Computed values

Crystal & Symmetry & Method & Result & experimental value \\
\hline
barium strontium arsenide Ba2Sr3As4 & #14 & r²SCAN+rVV10 shifted to the HSE06 gap & refractive index at long wavelengths 2.89; electronic permittivity 8.37; refractive index at 589 nm 3.30; birefringence at long wavelengths 0.092; birefringence at 589 nm 0.242; onset of direct absorption at 1 per μm 1.45 eV & - \\
magnesium zirconium oxide Mg2Zr5O12 & #2 & r²SCAN shifted to the HSE06 gap & refractive index at long wavelengths 2.02; electronic permittivity 4.09; refractive index at 589 nm 2.06; birefringence at long wavelengths 0.050; birefringence at 589 nm 0.054; Abbe number 42 & - \\
KAl2(PO4)2F·4H2O & Pba2 & r²SCAN+rVV10 shifted to the HSE06 gap & refractive index at long wavelengths 1.53; electronic permittivity 2.34; refractive index at 589 nm 1.54; birefringence at long wavelengths 0.011; birefringence at 589 nm 0.011; Abbe number 95 & refractive index = 1.528 (orthorhombic, at 589 nm, least principal value) \\
rubidium nickel cobalt sulfide Rb2Ni2CoS4 & #69 & r²SCAN shifted to the HSE06 gap & refractive index at long wavelengths 2.37; electronic permittivity 5.63; refractive index at 589 nm 2.61; birefringence at long wavelengths 0.233; birefringence at 589 nm 0.335; onset of direct absorption at 1 per μm 2.43 eV & - \\
manganese borohydride & #142 & r²SCAN shifted to the HSE06 gap & refractive index at long wavelengths 1.71; electronic permittivity 2.94; refractive index at 589 nm 1.74; birefringence at long wavelengths 0.021; birefringence at 589 nm 0.023; Abbe number 40 & - \\
VKHBP2O9 & #2 & r²SCAN+U shifted to the HSE06 gap & refractive index at long wavelengths 1.63; electronic permittivity 2.67; refractive index at 589 nm 1.65; birefringence at long wavelengths 0.054; birefringence at 589 nm 0.064; Abbe number 45 & - \\
CaOBr2 & #8 & r²SCAN shifted to the HSE06 gap & refractive index at long wavelengths 1.92; electronic permittivity 3.70; refractive index at 589 nm 1.99; birefringence at long wavelengths 0.514; birefringence at 589 nm 0.599; Abbe number 20 & - \\
Bi2Ca2O2S3 & #12 & r²SCAN shifted to the HSE06 gap & refractive index at long wavelengths 2.73; electronic permittivity 7.45; refractive index at 589 nm 3.05; birefringence at long wavelengths 0.636; birefringence at 589 nm 0.924; onset of direct absorption at 1 per μm 2.41 eV & - \\